Simulation summary

| Formula | Space group | Case | Theory | Remark | Result |
|---|---|---|---|---|---|
| ordered Ga₀.₁₂₅Al₀.₈₇₅N | Cm, no. 8 | Hf(Ga) center, ordered phase of the alloy, optimal growth conditions for incorporation, chemical potentials of -2.63 eV (Hf) and 0 eV (Ga) relative to their elemental references | r²SCAN with HSE06 band edges + a polaron self-interaction correction | not checked against measurements | formation energy with Fermi level at valence band top (charge 0) 3.12 eV |
| zinc-blende Ge₀.₅Si₀.₅ | F4̄3m, no. 216 | Pd(Si) center, at the chemical-potential limit giving the lowest formation energy, Δμ(Pd) = -1.02 eV, Δμ(Si) = 0 eV (elemental references) | r²SCAN with HSE06 band edges | not checked against measurements | formation energy with Fermi level at valence band top (charge 0) 2.19 eV; formation energy with Fermi level at valence band top (charge -1) 2.98 eV; formation energy with Fermi level at valence band top (charge -2) 4.18 eV; formation energy with Fermi level in mid gap 2.19 eV |
| wurtzite GaN | P6₃mc, no. 186 | B(N) center, at the chemical-potential limit giving the lowest formation energy, Δμ(B) = -1.45 eV, Δμ(N) = -1.3 eV (elemental references) | r²SCAN with HSE06 band edges | not checked against measurements | formation energy with Fermi level at valence band top (charge +3) 2.46 eV; formation energy with Fermi level at valence band top (charge +1) 4.20 eV; formation energy with Fermi level at valence band top (charge 0) 5.31 eV; formation energy with Fermi level at valence band top (charge -1) 7.09 eV; formation energy with Fermi level at valence band top (charge -2) 9.59 eV; formation energy with Fermi level in mid gap 5.31 eV |
| rhombohedral BaTiO₃ | R3m, no. 160 | Fᵢ center, best-case growth conditions for incorporation, μ_F = -3.37 eV with the elemental standard state as zero | r²SCAN with HSE06 band edges | a lower state may be missing; not checked against measurements | formation energy with Fermi level at valence band top (charge +1) 0.85 eV; formation energy with Fermi level at valence band top (charge 0) 4.13 eV; formation energy with Fermi level at valence band top (charge -1) 6.16 eV; formation energy with Fermi level in mid gap 2.83 eV |
| B-Ta₂O₅ | - | Ru(Ta) center, at the chemical-potential limit giving the lowest formation energy, Δμ(Ru) = -1.39 eV, Δμ(Ta) = -8.07 eV (elemental references) | r²SCAN with HSE06 band edges | not checked against measurements | formation energy with Fermi level at valence band top (charge -3) 10.59 eV; formation energy with Fermi level in mid gap 1.07 eV |
| orthorhombic GeSe | - | Y(Ge) center, at the chemical-potential limit giving the lowest formation energy, Δμ(Y) = -4.82 eV, Δμ(Ge) = 0 eV (elemental references) | r²SCAN+rVV10 with HSE06 band edges | not converged with the cell's size; not checked against measurements | formation energy with Fermi level at valence band top (charge +1) 0.40 eV; formation energy with Fermi level in mid gap 1.08 eV |
| hexagonal BN | - | Na(B) center, at the chemical-potential limit giving the lowest formation energy, Δμ(Na) = -0.05 eV, Δμ(B) = -1.77 eV (elemental references) | r²SCAN+rVV10 with HSE06 band edges | not converged with the cell's size; not checked against measurements | formation energy with Fermi level at valence band top (charge 0) 5.93 eV; formation energy with Fermi level at valence band top (charge -1) 8.71 eV; formation energy with Fermi level at valence band top (charge -2) 12.40 eV; formation energy with Fermi level in mid gap 5.93 eV |
| 2H-MoSe2 | P63/mmc | As on Mo's site, with the pure elements as reservoirs | HSE | not converged with the cell's size; a hybrid suits this metal reservoir poorly; not checked against measurements | formation energy with Fermi level at valence band top (charge +1) 4.93 eV |
| 4H-SiC | - | Cr(Si) center, substitutional 2b site bonded to 4 C, mean bond length at the site 1.89 Å, chemical-potential limit that minimises the formation energy, μ_Cr − μ_Cr(elemental) = -0.01 eV, μ_Si − μ_Si(elemental) = -0.59 eV | r²SCAN with HSE06 band edges | not checked against measurements | formation energy with Fermi level at valence band top (charge +2) 1.22 eV; formation energy with Fermi level at valence band top (charge +1) 1.32 eV; formation energy with Fermi level at valence band top (charge 0) 1.81 eV; formation energy with Fermi level at valence band top (charge -1) 4.49 eV; formation energy with Fermi level at valence band top (charge -2) 7.74 eV; formation energy with Fermi level in mid gap 1.81 eV |
| diamond cubic Si | Fd-3m | vanadium (V, which isn't a vacancy) on Si's site, in the growth that favours it most, with chemical potentials relative to the elements of -1.39 eV for V and 0 eV for Si | r²SCAN with HSE06 band edges | not checked against measurements | formation energy with Fermi level at valence band top (charge +1) 3.97 eV; formation energy with Fermi level at valence band top (charge -1) 4.45 eV; formation energy with Fermi level in mid gap 3.88 eV |
| ordered Hf₀.₅Zr₀.₅O₂ | P1̄, no. 2 | P(Hf) center, ordered phase of the alloy, optimal growth conditions for incorporation, chemical potentials of 0 eV (P) and -4.33 eV (Hf) relative to their elemental references | r²SCAN with HSE06 band edges | not checked against measurements | formation energy with Fermi level at valence band top (charge +1) -0.39 eV; formation energy with Fermi level at valence band top (charge 0) 3.19 eV; formation energy with Fermi level at valence band top (charge -1) 5.94 eV; formation energy with Fermi level in mid gap 2.30 eV |
| m-ZrO₂ | - | Asᵢ center, best-case growth conditions for incorporation, μ_As = 0 eV with the elemental standard state as zero | r²SCAN with HSE06 band edges | a lower state may be missing; not checked against measurements | formation energy with Fermi level at valence band top (charge +3) -4.08 eV; formation energy with Fermi level at valence band top (charge +2) -0.48 eV; formation energy with Fermi level at valence band top (charge +1) 1.74 eV; formation energy with Fermi level at valence band top (charge -1) 9.73 eV; formation energy with Fermi level at valence band top (charge -2) 14.23 eV; formation energy with Fermi level at valence band top (charge -3) 18.08 eV |
| ZnInGaO₄ | R3m, no. 160 | Ir(Ga) center, at the chemical-potential limit giving the lowest formation energy, Δμ(Ir) = 0 eV, Δμ(Ga) = -3.27 eV (elemental references) | r²SCAN with HSE06 band edges | an unsure finite-size correction; not checked against measurements | formation energy with Fermi level at valence band top (charge +3) -0.68 eV |
| ferroelectric LiNbO₃ | - | H(O) center, at the chemical-potential limit giving the lowest formation energy, Δμ(H) = -0.71 eV, Δμ(O) = -3.56 eV (elemental references) | r²SCAN with HSE06 band edges | not checked against measurements | formation energy with Fermi level at valence band top (charge +3) -8.41 eV; formation energy with Fermi level at valence band top (charge +1) -2.33 eV; formation energy with Fermi level in mid gap -0.86 eV |
| alpha-quartz SiO₂ | - | Sc(Si) center, at the chemical-potential limit giving the lowest formation energy, Δμ(Sc) = -8.22 eV, Δμ(Si) = -6.86 eV (elemental references) | r²SCAN with HSE06 band edges + a polaron self-interaction correction | not converged with the cell's size; not checked against measurements | formation energy with Fermi level at valence band top (charge 0) 3.12 eV |
| ordered Sc₀.₁₂₅Al₀.₈₇₅N | Cm, no. 8 | W(Sc) center, ordered phase of the alloy, optimal growth conditions for incorporation, chemical potentials of 0 eV (W) and -3.33 eV (Sc) relative to their elemental references | r²SCAN with HSE06 band edges | the host itself is unstable; the chemical potentials are unsure; an unsure finite-size correction; not checked against measurements | formation energy with Fermi level at valence band top (charge +3) -5.86 eV; formation energy with Fermi level at valence band top (charge -3) 18.78 eV |
| rhombohedral YOF | R3̄m, no. 166 | Cᵢ center, best-case growth conditions for incorporation, μ_C = 0 eV with the elemental standard state as zero | r²SCAN with HSE06 band edges | a lower state may be missing; an unsure finite-size correction; not checked against measurements | formation energy with Fermi level at valence band top (charge +4) -5.75 eV; formation energy with Fermi level at valence band top (charge +3) -3.05 eV |
| sinoite (Si₂ON₂) | - | Nb(Si) center, using elemental reference phases for the atomic chemical potentials | HSE | a hybrid suits this metal reservoir poorly; not checked against measurements | formation energy with Fermi level at valence band top (charge -3) 19.61 eV |
| wurtzite BeO | P63mc | Mo on Be's site, in the growth that favours it most, with chemical potentials relative to the elements of 0 eV for Mo and -2.78 eV for Be | r²SCAN with HSE06 band edges | not converged with the cell's size; an unsure finite-size correction; not checked against measurements | formation energy with Fermi level at valence band top (charge -4) 39.67 eV |
| wurtzite ZnO | - | Kᵢ center, best-case growth conditions for incorporation, μ_K = -0.62 eV with the elemental standard state as zero | r²SCAN with HSE06 band edges | a lower state may be missing; not checked against measurements | formation energy with Fermi level at valence band top (charge +1) 1.18 eV; formation energy with Fermi level in mid gap 2.45 eV |
| monoclinic HfO₂ | P2₁/c, no. 14 | Taᵢ center, best-case growth conditions for incorporation, μ_Ta = 0 eV with the elemental standard state as zero | r²SCAN with HSE06 band edges | a lower state may be missing; an unsure finite-size correction; not checked against measurements | formation energy with Fermi level at valence band top (charge +5) -10.44 eV; formation energy with Fermi level at valence band top (charge +4) -8.27 eV; formation energy with Fermi level at valence band top (charge +3) -5.30 eV; formation energy with Fermi level in mid gap 3.09 eV |
| zinc-blende CdS | F4̄3m, no. 216 | C(S) center, at the chemical-potential limit giving the lowest formation energy, Δμ(C) = 0 eV, Δμ(S) = -1.61 eV (elemental references) | r²SCAN with HSE06 band edges | not checked against measurements | formation energy with Fermi level at valence band top (charge 0) 4.97 eV; formation energy with Fermi level at valence band top (charge -1) 6.12 eV; formation energy with Fermi level at valence band top (charge -2) 8.18 eV; formation energy with Fermi level in mid gap 4.97 eV |
| WO₃ | P2₁/c, no. 14 | Al(W) center, at the chemical-potential limit giving the lowest formation energy, Δμ(Al) = -6.62 eV, Δμ(W) = -5.96 eV (elemental references) | r²SCAN with HSE06 band edges | not checked against measurements | formation energy with Fermi level at valence band top (charge +2) 1.64 eV; formation energy with Fermi level at valence band top (charge +1) 2.86 eV; formation energy with Fermi level at valence band top (charge 0) 4.12 eV; formation energy with Fermi level at valence band top (charge -3) 8.65 eV |
| 3R-MoS₂ | - | Co(Mo) center, at the chemical-potential limit giving the lowest formation energy, Δμ(Co) = -0.9 eV, Δμ(Mo) = -2.31 eV (elemental references) | r²SCAN+rVV10 with HSE06 band edges | not checked against measurements | formation energy with Fermi level at valence band top (charge +3) 3.71 eV; formation energy with Fermi level at valence band top (charge +2) 3.02 eV; formation energy with Fermi level at valence band top (charge +1) 2.83 eV; formation energy with Fermi level at valence band top (charge 0) 2.81 eV; formation energy with Fermi level at valence band top (charge -1) 3.46 eV; formation energy with Fermi level at valence band top (charge -2) 4.43 eV |
| CuAu-I Ga₀.₅Al₀.₅As | - | Zr(Ga) center, ordered phase of the alloy, optimal growth conditions for incorporation, chemical potentials of -1.85 eV (Zr) and -0.08 eV (Ga) relative to their elemental references | r²SCAN with HSE06 band edges | not checked against measurements | formation energy with Fermi level at valence band top (charge +1) 1.28 eV; formation energy with Fermi level at valence band top (charge 0) 2.51 eV; formation energy with Fermi level at valence band top (charge -1) 4.47 eV; formation energy with Fermi level at valence band top (charge -2) 6.67 eV; formation energy with Fermi level in mid gap 2.20 eV |
| α-Al2O3 | R-3c | Se on O's site, in the growth that favours it most, with chemical potentials relative to the elements of 0 eV for Se and -3.84 eV for O | r²SCAN with HSE06 band edges | not checked against measurements | formation energy with Fermi level at valence band top (charge +1) 3.19 eV; formation energy with Fermi level at valence band top (charge 0) 5.73 eV; formation energy with Fermi level in mid gap 5.73 eV |
| ordered In₀.₇₅Al₀.₂₅As | P4̄3m, no. 215 | Ti(In) center, ordered phase of the alloy, optimal growth conditions for incorporation, chemical potentials of -1.46 eV (Ti) and 0 eV (In) relative to their elemental references | r²SCAN+rVV10 with HSE06 band edges | not checked against measurements | formation energy with Fermi level at valence band top (charge +1) 0.89 eV; formation energy with Fermi level at valence band top (charge 0) 1.60 eV; formation energy with Fermi level at valence band top (charge -1) 2.99 eV; formation energy with Fermi level in mid gap 1.41 eV |
| anatase TiO2 | I41/amd | B on Ti's site, in the growth that favours it most, with chemical potentials relative to the elements of -4.7 eV for B and -7.8 eV for Ti | r²SCAN with HSE06 band edges | not checked against measurements | formation energy with Fermi level at valence band top (charge +3) -0.87 eV; formation energy with Fermi level at valence band top (charge +2) 0.11 eV; formation energy with Fermi level at valence band top (charge -1) 4.07 eV; formation energy with Fermi level in mid gap 2.26 eV |
| monoclinic As2Se3 | P21/c | P on Se's site, on the 4e site with 2 As neighbours at a mean 2.41 Å, in the growth that favours it most, with chemical potentials relative to the elements of 0 eV for P and -0.23 eV for Se | r²SCAN+rVV10 with HSE06 band edges | not checked against measurements | formation energy with Fermi level at valence band top (charge +1) 0.27 eV; formation energy with Fermi level at valence band top (charge 0) 1.13 eV; formation energy with Fermi level at valence band top (charge -1) 2.02 eV; formation energy with Fermi level in mid gap 1.02 eV |
| rutile SnO₂ | P4₂/mnm, no. 136 | Kᵢ center, best-case growth conditions for incorporation, μ_K = -1.5 eV with the elemental standard state as zero | r²SCAN with HSE06 band edges + a hydrogenic model with r²SCAN's band mass | a lower state may be missing; not checked against measurements | formation energy with Fermi level at valence band top (charge 0) 5.83 eV |
| ZnTe | F4̄3m, no. 216 | Sb(Zn) center, at the chemical-potential limit giving the lowest formation energy, Δμ(Sb) = 0 eV, Δμ(Zn) = -0.85 eV (elemental references) | r²SCAN+rVV10 with HSE06 band edges | a lower state may be missing; not checked against measurements | formation energy with Fermi level at valence band top (charge -3) 8.34 eV |
| YAl₃N₄ | Cm, no. 8 | La(Y) center, ordered phase of the alloy, optimal growth conditions for incorporation, chemical potentials of -2.05 eV (La) and -2.89 eV (Y) relative to their elemental references | r²SCAN with HSE06 band edges | the host itself is unstable; the chemical potentials are unsure; the defect may not keep this charge in a larger cell; not checked against measurements | formation energy with Fermi level at valence band top (charge -1) 5.44 eV |